Calculated properties

crystal  space group  case  functional  remark  result  measured
MoTi  -  (010)-oriented slab, slab thickness ca. 9 Å, Miller indices {110} in the underlying cubic lattice, Ta substitution at the outermost Ti positions  DFT-PBEsol  -  work function 4.90 eV  -
θ-CuAl2  -  -  AM05  doubtful: it includes the strain energy of another functional's geometry  formation energy -0.13 eV per atom  formation enthalpy = -40.2 kJ/mol (θ)
orthorhombic Be4MgSSe4  Imm2  Br-on-S substitution, 1/5 substitution  DFT (r2SCAN)  -  lattice constant a 3.714 Å; lattice constant b 3.699 Å; lattice constant c 26.79 Å; mean distance from the doped site to its 4 nearest neighbours 2.609 Å; change in volume per atom 1.025 %  -
monoclinic Pt3Pd5GeSi7  Pm  -  DFT-PBEsol  -  formation energy -0.65 eV per atom  -